gaseous IrBr3, name: iridium tribromide / r2SCAN-D4//ωB97X-D3(BJ) (remark: not checked against measurements) / vertical ionization energy 8.86 eV / vertical electron affinity 2.91 eV
the gas-phase reaction SiI(OMe)3 → Si(OMe)3 + I / a collision-limit estimate on ωB97M-V//PBE0-D3(BJ) (remark: not checked against measurements) / log10 of an upper bound on the high-pressure rate constant in s⁻¹ (200 °C) -20.9 / log10 of an upper bound on the high-pressure rate constant in s⁻¹ (300 °C) -14.3 / log10 of an upper bound on the high-pressure rate constant in s⁻¹ (400 °C) -9.7
low-density amorphous InGaZnO4 (5.24 g/cm³), O atom (neighbours Ga at 1.90 Å (which has 4 O), Zn at 1.96 Å (4 O), Zn at 2.08 Å (3 O), In at 2.23 Å (5 O); 2.67 Å from the defect) at interstitial H (charge -1; as H on metal; nearest metals Zn at 1.6 Å, Zn at 1.7 Å, Ga at 3.0 Å, In at 3.1 Å and Zn at 3.1 Å) / r2SCAN ΔSCF (remark: not checked against measurements; a learned potential made the glass; usually not the lowest form at this charge; includes a lasting rearrangement of the glass; without the cell's charged background, about 0.2 eV higher per unit of positive charge) / core-level O 1s binding-energy shift (relative to its element's mean in the defect-free film) 0.28 eV
a-SiO2 with an OH site density of 4.1 sites/nm², reaction O-H* + AsH3 → O-AsH2* + H2, in-plane cell area 1.45 nm², pressure of the gas 10 Pa / transition-state theory on optB88-vdW//r2SCAN+rVV10 (remark: r2SCAN+rVV10 missed its lab check on sticking probabilities; one patch of a glass that a learned potential made; the slab has a lower form; with estimated vibrations) / log10 of the net rate per site in s⁻¹, ignoring competing reactions (150 °C) -22.9 / log10 of the net rate per site in s⁻¹, ignoring competing reactions (250 °C) -18.3 / log10 of the net rate per site in s⁻¹, ignoring competing reactions (350 °C) -15.1 / log10 of the net rate per site in s⁻¹, ignoring competing reactions (450 °C) -12.7